Relaxed structures from a DFT study of the etch step (*Si)GeF3 + HF(g) → *SiH + GeF4(g) (HF breaking the last Ge-Si back bond; once the site has reacted with 2 HF) on Si0.5Ge0.5(100)-(2×1), with one H on each dimer atom

They can include metastable forms, forms that only their symmetry keeps from distorting, and reference structures, such as a clean host or a free molecule. Many lattices were held, and may come from another functional. Learned potentials proposed many of the starting structures, and made any amorphous part.

A slab (2 F, 28 Ge, 24 H and 28 Si atoms), relaxed in r2SCAN+rVV10 with the first 32 atoms held:
82
Lattice="11.0667 0 0 0 11.0667 0 0 0 22.5" pbc="T T F"
H 3.598 0.842 6.015
H 9.121 0.841 6.005
H 4.704 1.916 6.021
H 10.257 1.954 6.036
H 0.807 3.582 6.037
H 6.372 3.599 6.016
H 1.93 4.685 6.029
H 7.483 4.721 6.046
H 9.133 6.326 6.044
H 3.584 6.371 6
H 4.724 7.489 6.036
H 10.237 7.505 6.044
H 0.831 9.102 6.049
H 6.342 9.119 6.042
H 1.928 10.234 6.016
H 7.467 10.225 6.018
Ge 2.767 0 6.959
Ge 8.3 0 6.959
Si 0 2.767 6.959
Ge 5.533 2.767 6.959
Ge 2.767 5.533 6.959
Si 8.3 5.533 6.959
Si 0 8.3 6.959
Si 5.533 8.3 6.959
Si 1.383 1.383 8.343
Ge 6.917 1.383 8.343
Si 4.15 4.15 8.343
Ge 9.683 4.15 8.343
Si 1.383 6.917 8.343
Si 6.917 6.917 8.343
Ge 4.15 9.683 8.343
Ge 9.683 9.683 8.343
Si 2.729 2.792 9.672
Si 0.049 5.529 9.707
Ge 5.532 5.536 9.727
Ge 2.756 8.277 9.745
Si 8.274 8.293 9.685
Si 5.53 11.055 9.72
Ge 11.058 0.051 9.768
Ge 8.331 2.743 9.792
Ge 4.095 1.371 11.035
Ge 9.686 6.924 11.033
Si 1.371 4.125 11.097
Si 6.934 4.167 11.071
Si 1.398 9.703 11.061
Ge 6.909 9.664 11.126
Si 9.71 1.404 11.243
Ge 4.161 6.923 11.234
Ge 5.529 2.782 12.385
Si 8.278 5.551 12.372
Ge 0.016 8.373 12.433
Si 2.721 11.03 12.42
Si 0.052 2.792 12.554
Ge 2.731 5.451 12.597
Si 5.583 8.306 12.618
Ge 8.305 11.045 12.612
Si 1.42 1.323 13.84
Si 4.176 9.805 13.816
Ge 6.83 1.437 13.941
Ge 9.634 4.234 13.852
Si 6.989 6.831 13.865
Ge 1.257 6.898 13.926
Si 9.735 9.643 13.936
Ge 4.232 4.082 13.979
Si 6.074 5.078 15.148
Ge 8.782 7.793 15.15
Ge 2.883 8.263 15.102
Si 10.973 0.125 15.191
Si 5.001 0.479 15.151
Ge 3.243 2.185 15.166
Ge 7.781 3.322 15.159
Si 10.492 6.037 15.178
H 9.992 1.129 15.701
F 4.071 7.118 15.736
H 0.59 10.582 16.357
H 5.352 0.039 16.53
H 2.821 2.524 16.612
H 8.207 2.968 16.601
H 5.801 5.428 16.565
H 10.853 5.636 16.565
H 8.352 8.155 16.586
F 2.308 8.93 16.614

A slab (2 F, 28 Ge, 24 H and 28 Si atoms), relaxed in r2SCAN+rVV10 with the first 32 atoms held:
82
Lattice="11.0667 0 0 0 11.0667 0 0 0 25" pbc="T T F"
H 3.598 0.842 6.015
H 9.121 0.841 6.005
H 4.704 1.916 6.021
H 10.257 1.954 6.036
H 0.807 3.582 6.037
H 6.372 3.599 6.016
H 1.93 4.685 6.029
H 7.483 4.721 6.046
H 9.133 6.326 6.044
H 3.584 6.371 6
H 4.724 7.489 6.036
H 10.237 7.505 6.044
H 0.831 9.102 6.049
H 6.342 9.119 6.042
H 1.928 10.234 6.016
H 7.467 10.225 6.018
Ge 2.767 0 6.959
Ge 8.3 0 6.959
Si 0 2.767 6.959
Ge 5.533 2.767 6.959
Ge 2.767 5.533 6.959
Si 8.3 5.533 6.959
Si 0 8.3 6.959
Si 5.533 8.3 6.959
Si 1.383 1.383 8.343
Ge 6.917 1.383 8.343
Si 4.15 4.15 8.343
Ge 9.683 4.15 8.343
Si 1.383 6.917 8.343
Si 6.917 6.917 8.343
Ge 4.15 9.683 8.343
Ge 9.683 9.683 8.343
Si 2.729 2.792 9.672
Si 0.05 5.529 9.706
Ge 5.533 5.535 9.73
Ge 2.756 8.276 9.747
Si 8.276 8.292 9.685
Si 5.532 11.053 9.72
Ge 11.059 0.051 9.768
Ge 8.329 2.746 9.793
Ge 4.095 1.37 11.032
Ge 9.688 6.922 11.032
Si 1.37 4.125 11.098
Si 6.935 4.169 11.075
Si 1.399 9.704 11.061
Ge 6.911 9.662 11.127
Si 9.711 1.405 11.241
Ge 4.161 6.92 11.236
Ge 5.531 2.778 12.384
Si 8.282 5.551 12.375
Ge 0.016 8.374 12.432
Si 2.721 11.031 12.42
Si 0.05 2.793 12.555
Ge 2.732 5.448 12.6
Si 5.584 8.304 12.62
Ge 8.309 11.044 12.61
Si 1.421 1.326 13.842
Si 4.175 9.802 13.815
Ge 6.832 1.433 13.939
Ge 9.634 4.232 13.858
Si 6.993 6.832 13.868
Ge 1.258 6.899 13.923
Si 9.737 9.643 13.936
Ge 4.232 4.076 13.98
Si 5.003 0.475 15.149
Si 6.072 5.078 15.147
Ge 2.881 8.262 15.105
Si 10.979 0.122 15.192
Ge 3.245 2.183 15.172
Ge 7.776 3.32 15.162
Si 10.498 6.039 15.177
Ge 8.789 7.793 15.151
H 10.002 1.121 15.719
F 4.068 7.116 15.74
H 0.605 10.568 16.347
H 5.354 0.035 16.527
H 2.824 2.52 16.618
H 8.2 2.965 16.604
H 5.8 5.427 16.564
H 10.861 5.64 16.565
H 8.358 8.156 16.587
F 2.306 8.925 16.619

A slab (3 F, 28 Ge, 25 H and 28 Si atoms), relaxed in r2SCAN+rVV10 with the first 32 atoms held:
84
Lattice="11.0667 0 0 0 11.0667 0 0 0 25" pbc="T T F"
H 3.598 0.842 6.015
H 9.121 0.841 6.005
H 4.704 1.916 6.021
H 10.257 1.954 6.036
H 0.807 3.582 6.037
H 6.372 3.599 6.016
H 1.93 4.685 6.029
H 7.483 4.721 6.046
H 9.133 6.326 6.044
H 3.584 6.371 6
H 4.724 7.489 6.036
H 10.237 7.505 6.044
H 0.831 9.102 6.049
H 6.342 9.119 6.042
H 1.928 10.234 6.016
H 7.467 10.225 6.018
Ge 2.767 0 6.959
Ge 8.3 0 6.959
Si 0 2.767 6.959
Ge 5.533 2.767 6.959
Ge 2.767 5.533 6.959
Si 8.3 5.533 6.959
Si 0 8.3 6.959
Si 5.533 8.3 6.959
Si 1.383 1.383 8.343
Ge 6.917 1.383 8.343
Si 4.15 4.15 8.343
Ge 9.683 4.15 8.343
Si 1.383 6.917 8.343
Si 6.917 6.917 8.343
Ge 4.15 9.683 8.343
Ge 9.683 9.683 8.343
Si 2.732 2.782 9.693
Si 0.053 5.52 9.705
Ge 5.533 5.54 9.724
Ge 2.757 8.277 9.747
Si 8.267 8.294 9.668
Si 5.531 11.05 9.723
Ge 0 0.053 9.765
Ge 8.332 2.743 9.791
Ge 9.651 6.901 10.994
Ge 4.085 1.327 11.068
Si 1.386 4.139 11.12
Si 6.926 4.162 11.062
Si 1.38 9.684 11.061
Ge 6.93 9.673 11.121
Si 9.725 1.411 11.236
Ge 4.17 6.93 11.235
Ge 5.517 2.787 12.372
Si 8.274 5.536 12.368
Ge 11.013 8.356 12.371
Si 2.688 10.973 12.476
Si 0.06 2.791 12.563
Ge 2.742 5.49 12.623
Si 5.622 8.298 12.607
Ge 8.325 11.059 12.61
Si 4.263 9.809 13.836
Si 1.418 1.318 13.866
Ge 6.873 1.486 13.909
Ge 9.656 4.25 13.853
Si 7.008 6.827 13.872
Ge 1.212 6.944 13.865
Si 9.732 9.632 13.922
Ge 4.238 4.094 13.977
H 1.929 8.059 14.671
Si 5.063 0.542 15.121
Ge 3.26 2.195 15.16
Ge 7.812 3.343 15.16
Si 6.085 5.075 15.152
Si 10.509 6.06 15.164
Ge 8.787 7.795 15.158
Si 0.027 11.046 15.208
F 3.628 6.705 15.756
Ge 3.876 8.438 15.759
H 10.212 0.866 16.021
H 0.881 10.255 16.135
H 5.394 0.102 16.504
H 10.895 5.651 16.543
F 5.469 8.418 16.483
H 2.857 2.515 16.615
H 8.224 2.958 16.597
H 5.807 5.438 16.564
H 8.352 8.163 16.588
F 2.876 8.961 17.071

A slab (4 F, 28 Ge, 26 H and 28 Si atoms), relaxed in r2SCAN+rVV10 with the first 32 atoms held:
86
Lattice="11.0667 0 0 0 11.0667 0 0 0 25" pbc="T T F"
H 3.598 0.842 6.015
H 9.121 0.841 6.005
H 4.704 1.916 6.021
H 10.257 1.954 6.036
H 0.807 3.582 6.037
H 6.372 3.599 6.016
H 1.93 4.685 6.029
H 7.483 4.721 6.046
H 9.133 6.326 6.044
H 3.584 6.371 6
H 4.724 7.489 6.036
H 10.237 7.505 6.044
H 0.831 9.102 6.049
H 6.342 9.119 6.042
H 1.928 10.234 6.016
H 7.467 10.225 6.018
Ge 2.767 0 6.959
Ge 8.3 0 6.959
Si 0 2.767 6.959
Ge 5.533 2.767 6.959
Ge 2.767 5.533 6.959
Si 8.3 5.533 6.959
Si 0 8.3 6.959
Si 5.533 8.3 6.959
Si 1.383 1.383 8.343
Ge 6.917 1.383 8.343
Si 4.15 4.15 8.343
Ge 9.683 4.15 8.343
Si 1.383 6.917 8.343
Si 6.917 6.917 8.343
Ge 4.15 9.683 8.343
Ge 9.683 9.683 8.343
Si 2.728 2.797 9.668
Si 0.05 5.526 9.709
Ge 5.525 5.54 9.725
Ge 2.753 8.278 9.747
Si 8.277 8.292 9.692
Si 5.539 11.05 9.719
Ge 11.062 0.045 9.768
Ge 8.332 2.742 9.791
Ge 4.102 1.376 11.012
Ge 9.698 6.925 11.04
Si 1.367 4.118 11.105
Si 6.935 4.175 11.058
Si 1.403 9.706 11.068
Ge 6.909 9.659 11.142
Si 9.713 1.398 11.238
Ge 4.152 6.92 11.238
Ge 5.54 2.779 12.363
Si 8.275 5.55 12.366
Si 2.742 11.044 12.399
Ge 0.035 8.365 12.45
Si 0.042 2.779 12.563
Ge 2.722 5.449 12.602
Si 5.562 8.308 12.627
Ge 8.321 11.044 12.621
Si 1.436 1.317 13.832
Ge 9.608 4.214 13.847
Si 4.156 9.806 13.815
Ge 6.827 1.433 13.928
Si 6.984 6.837 13.855
Ge 1.239 6.854 13.941
Si 9.745 9.631 13.944
Ge 4.227 4.065 13.954
H 3.255 9.031 14.701
H 2.109 7.67 14.926
Si 5.01 0.472 15.126
Si 6.07 5.064 15.114
Ge 8.78 7.779 15.148
Ge 3.257 2.179 15.163
Ge 7.772 3.301 15.162
Si 10.463 6.002 15.164
Si 0.103 11.006 15.199
H 1.006 10.163 16.035
H 10.369 0.797 16.121
H 5.369 0.044 16.508
H 5.746 5.446 16.523
H 2.836 2.527 16.606
H 8.19 2.964 16.611
F 2.769 5.451 16.602
H 10.811 5.601 16.557
H 8.338 8.137 16.584
F 4.335 7.781 16.668
Ge 3.17 6.849 17.477
F 1.779 7.779 17.747
F 3.807 6.373 18.973

A slab (4 F, 28 Ge, 26 H and 28 Si atoms), relaxed in r2SCAN+rVV10 with the first 32 atoms held:
86
Lattice="11.0667 0 0 0 11.0667 0 0 0 25" pbc="T T F"
H 3.598 0.842 6.015
H 9.121 0.841 6.005
H 4.704 1.916 6.021
H 10.257 1.954 6.036
H 0.807 3.582 6.037
H 6.372 3.599 6.016
H 1.93 4.685 6.029
H 7.483 4.721 6.046
H 9.133 6.326 6.044
H 3.584 6.371 6
H 4.724 7.489 6.036
H 10.237 7.505 6.044
H 0.831 9.102 6.049
H 6.342 9.119 6.042
H 1.928 10.234 6.016
H 7.467 10.225 6.018
Ge 2.767 0 6.959
Ge 8.3 0 6.959
Si 0 2.767 6.959
Ge 5.533 2.767 6.959
Ge 2.767 5.533 6.959
Si 8.3 5.533 6.959
Si 0 8.3 6.959
Si 5.533 8.3 6.959
Si 1.383 1.383 8.343
Ge 6.917 1.383 8.343
Si 4.15 4.15 8.343
Ge 9.683 4.15 8.343
Si 1.383 6.917 8.343
Si 6.917 6.917 8.343
Ge 4.15 9.683 8.343
Ge 9.683 9.683 8.343
Si 2.732 2.782 9.692
Si 0.053 5.525 9.704
Ge 5.53 5.541 9.724
Ge 2.757 8.278 9.748
Si 8.268 8.294 9.67
Si 5.534 11.049 9.724
Ge 0 0.051 9.766
Ge 8.331 2.743 9.791
Ge 9.655 6.906 10.999
Ge 4.088 1.328 11.066
Si 1.387 4.145 11.113
Si 6.925 4.166 11.059
Si 1.378 9.681 11.065
Ge 6.935 9.675 11.126
Si 9.724 1.408 11.236
Ge 4.168 6.931 11.237
Ge 5.52 2.788 12.37
Si 8.272 5.54 12.363
Ge 11.017 8.356 12.389
Si 0.057 2.802 12.547
Si 2.685 10.978 12.472
Ge 2.741 5.491 12.624
Si 5.626 8.295 12.609
Ge 8.334 11.053 12.621
Si 1.415 1.338 13.848
Ge 9.66 4.258 13.84
Si 4.269 9.822 13.83
Ge 6.875 1.486 13.908
Si 7.02 6.833 13.878
Ge 1.208 6.931 13.879
Si 9.742 9.63 13.949
Ge 4.244 4.098 13.973
H 1.944 8.047 14.675
Si 5.06 0.552 15.123
Si 6.096 5.074 15.147
Si 0.017 0.029 15.203
Ge 3.255 2.205 15.151
Ge 7.822 3.343 15.151
Si 10.51 6.043 15.187
Ge 8.798 7.788 15.185
Ge 3.872 8.424 15.741
F 3.635 6.693 15.768
H 10.184 0.933 15.976
H 0.896 10.382 16.162
H 5.387 0.11 16.505
H 10.879 5.559 16.54
H 2.848 2.518 16.606
H 8.234 2.962 16.59
H 5.815 5.434 16.559
H 8.345 8.151 16.608
F 5.409 8.442 16.565
F 2.811 8.91 17.066
F 0.352 8.11 17.261
H 1.248 8.395 17.264

A slab (4 F, 28 Ge, 26 H and 28 Si atoms), relaxed in r2SCAN+rVV10 with the first 32 atoms held:
86
Lattice="11.0667 0 0 0 11.0667 0 0 0 25" pbc="T T F"
H 3.598 0.842 6.015
H 9.121 0.841 6.005
H 4.704 1.916 6.021
H 10.257 1.954 6.036
H 0.807 3.582 6.037
H 6.372 3.599 6.016
H 1.93 4.685 6.029
H 7.483 4.721 6.046
H 9.133 6.326 6.044
H 3.584 6.371 6
H 4.724 7.489 6.036
H 10.237 7.505 6.044
H 0.831 9.102 6.049
H 6.342 9.119 6.042
H 1.928 10.234 6.016
H 7.467 10.225 6.018
Ge 2.767 0 6.959
Ge 8.3 0 6.959
Si 0 2.767 6.959
Ge 5.533 2.767 6.959
Ge 2.767 5.533 6.959
Si 8.3 5.533 6.959
Si 0 8.3 6.959
Si 5.533 8.3 6.959
Si 1.383 1.383 8.343
Ge 6.917 1.383 8.343
Si 4.15 4.15 8.343
Ge 9.683 4.15 8.343
Si 1.383 6.917 8.343
Si 6.917 6.917 8.343
Ge 4.15 9.683 8.343
Ge 9.683 9.683 8.343
Si 2.732 2.778 9.692
Si 0.052 5.522 9.704
Ge 5.529 5.545 9.718
Ge 2.757 8.28 9.748
Si 8.265 8.296 9.673
Si 5.532 11.05 9.726
Ge 0.004 0.05 9.767
Ge 8.333 2.743 9.791
Ge 9.655 6.906 10.997
Ge 4.087 1.329 11.071
Si 1.378 4.129 11.111
Si 6.926 4.173 11.052
Si 1.385 9.686 11.07
Ge 6.926 9.675 11.132
Si 9.727 1.407 11.235
Ge 4.169 6.93 11.234
Ge 5.522 2.799 12.363
Si 8.271 5.543 12.361
Ge 11.021 8.355 12.383
Si 2.688 10.982 12.487
Si 0.053 2.791 12.564
Ge 2.733 5.482 12.6
Si 5.619 8.292 12.621
Ge 8.336 11.056 12.616
Ge 9.655 4.265 13.843
Si 4.275 9.823 13.845
Si 1.416 1.328 13.874
Ge 6.888 1.508 13.893
Si 7.023 6.839 13.878
Ge 1.227 6.931 13.861
Si 9.745 9.632 13.939
Ge 4.232 4.101 13.966
H 2.041 8.011 14.604
Si 5.088 0.574 15.108
Si 6.076 5.092 15.141
Ge 3.265 2.204 15.164
Ge 7.812 3.361 15.164
Si 10.526 6.049 15.174
Ge 8.81 7.79 15.179
Si 0.042 11.046 15.223
Ge 3.913 8.693 15.937
H 10.227 0.864 16.039
H 0.91 10.257 16.134
H 5.457 0.14 16.482
H 5.738 5.484 16.535
H 10.88 5.544 16.524
F 3.202 7.169 16.495
F 5.536 8.378 16.491
H 2.875 2.525 16.621
H 8.211 2.975 16.604
H 8.371 8.154 16.606
H 1.656 7.553 17.16
F 3.233 9.719 17.159
F 0.777 7.859 17.281

A slab (4 F, 28 Ge, 26 H and 28 Si atoms), relaxed in r2SCAN+rVV10 with the first 32 atoms held:
86
Lattice="11.0667 0 0 0 11.0667 0 0 0 25" pbc="T T F"
H 3.598 0.842 6.015
H 9.121 0.841 6.005
H 4.704 1.916 6.021
H 10.257 1.954 6.036
H 0.807 3.582 6.037
H 6.372 3.599 6.016
H 1.93 4.685 6.029
H 7.483 4.721 6.046
H 9.133 6.326 6.044
H 3.584 6.371 6
H 4.724 7.489 6.036
H 10.237 7.505 6.044
H 0.831 9.102 6.049
H 6.342 9.119 6.042
H 1.928 10.234 6.016
H 7.467 10.225 6.018
Ge 2.767 0 6.959
Ge 8.3 0 6.959
Si 0 2.767 6.959
Ge 5.533 2.767 6.959
Ge 2.767 5.533 6.959
Si 8.3 5.533 6.959
Si 0 8.3 6.959
Si 5.533 8.3 6.959
Si 1.383 1.383 8.343
Ge 6.917 1.383 8.343
Si 4.15 4.15 8.343
Ge 9.683 4.15 8.343
Si 1.383 6.917 8.343
Si 6.917 6.917 8.343
Ge 4.15 9.683 8.343
Ge 9.683 9.683 8.343
Si 2.734 2.769 9.658
Si 0.042 5.535 9.703
Ge 5.535 5.546 9.72
Si 8.258 8.299 9.7
Si 5.527 11.052 9.726
Ge 0.002 0.051 9.768
Ge 8.336 2.743 9.793
Ge 2.758 8.28 9.75
Ge 4.1 1.365 11.048
Si 1.351 4.08 11.046
Ge 9.693 6.946 11.04
Si 6.947 4.188 11.056
Si 1.41 9.712 11.071
Si 9.717 1.396 11.241
Ge 4.15 6.909 11.236
Ge 6.877 9.664 11.167
Ge 5.545 2.803 12.356
Si 8.286 5.567 12.371
Ge 0.039 8.387 12.447
Ge 2.728 5.366 12.507
Si 2.703 11.047 12.461
Si 0.046 2.796 12.556
Ge 8.329 11.033 12.614
Si 5.539 8.283 12.68
Ge 1.283 6.795 13.803
Si 1.43 1.364 13.878
Ge 6.883 1.491 13.887
Ge 4.233 4.084 13.95
Ge 9.65 4.267 13.858
Si 7.015 6.849 13.882
Si 4.191 9.872 13.883
Si 9.77 9.659 13.969
H 2.466 7.532 14.492
Si 5.091 0.574 15.133
Si 6.063 5.095 15.126
Si 10.891 0.253 15.203
Ge 3.278 2.22 15.192
Ge 7.792 3.359 15.156
Si 10.558 6.051 15.174
Ge 8.833 7.794 15.164
H 9.854 1.301 15.446
Ge 2.992 9.044 15.825
F 1.307 8.703 16.151
F 2.702 5.379 16.419
H 5.522 0.132 16.484
H 5.721 5.485 16.521
H 0.357 10.918 16.523
H 2.878 2.558 16.637
H 8.182 2.988 16.603
H 10.918 5.643 16.555
H 3.115 6.209 16.593
F 3.789 7.685 16.64
H 8.399 8.14 16.603
F 3.159 10.251 17.073

A slab (4 F, 28 Ge, 26 H and 28 Si atoms), relaxed in r2SCAN+rVV10 with the first 32 atoms held:
86
Lattice="11.0667 0 0 0 11.0667 0 0 0 25" pbc="T T F"
H 3.598 0.842 6.015
H 9.121 0.841 6.005
H 4.704 1.916 6.021
H 10.257 1.954 6.036
H 0.807 3.582 6.037
H 6.372 3.599 6.016
H 1.93 4.685 6.029
H 7.483 4.721 6.046
H 9.133 6.326 6.044
H 3.584 6.371 6
H 4.724 7.489 6.036
H 10.237 7.505 6.044
H 0.831 9.102 6.049
H 6.342 9.119 6.042
H 1.928 10.234 6.016
H 7.467 10.225 6.018
Ge 2.767 0 6.959
Ge 8.3 0 6.959
Si 0 2.767 6.959
Ge 5.533 2.767 6.959
Ge 2.767 5.533 6.959
Si 8.3 5.533 6.959
Si 0 8.3 6.959
Si 5.533 8.3 6.959
Si 1.383 1.383 8.343
Ge 6.917 1.383 8.343
Si 4.15 4.15 8.343
Ge 9.683 4.15 8.343
Si 1.383 6.917 8.343
Si 6.917 6.917 8.343
Ge 4.15 9.683 8.343
Ge 9.683 9.683 8.343
Si 2.734 2.77 9.658
Si 0.041 5.536 9.703
Ge 5.535 5.545 9.72
Ge 2.758 8.281 9.75
Si 8.258 8.3 9.701
Si 5.527 11.052 9.726
Ge 0 0.052 9.768
Ge 8.335 2.744 9.793
Ge 4.1 1.366 11.048
Si 1.35 4.079 11.045
Ge 9.693 6.947 11.042
Si 6.946 4.188 11.056
Si 1.408 9.713 11.07
Si 9.715 1.397 11.241
Ge 4.149 6.908 11.234
Ge 6.877 9.664 11.166
Ge 5.545 2.803 12.357
Si 8.285 5.568 12.371
Ge 0.039 8.391 12.449
Ge 2.726 5.366 12.504
Si 2.7 11.05 12.46
Si 0.046 2.796 12.555
Ge 8.328 11.033 12.615
Si 5.538 8.283 12.677
Ge 1.282 6.796 13.802
Si 1.428 1.365 13.881
Ge 6.883 1.491 13.89
Ge 4.232 4.086 13.946
Ge 9.649 4.266 13.857
Si 7.014 6.852 13.883
Si 4.192 9.876 13.875
Si 9.768 9.662 13.972
H 2.47 7.526 14.495
Si 5.089 0.575 15.134
Si 6.061 5.097 15.124
Si 10.88 0.265 15.203
Ge 3.278 2.223 15.19
Ge 7.789 3.361 15.158
Si 10.557 6.051 15.171
Ge 8.833 7.795 15.164
H 9.841 1.316 15.421
Ge 2.972 9.053 15.801
F 1.274 8.738 16.096
F 2.702 5.384 16.394
H 5.512 0.129 16.486
H 5.716 5.487 16.519
H 0.327 10.948 16.537
H 2.878 2.561 16.635
H 8.177 2.994 16.606
H 10.918 5.644 16.552
H 3.098 6.221 16.58
H 8.402 8.138 16.605
F 3.742 7.701 16.654
F 3.123 10.272 17.04
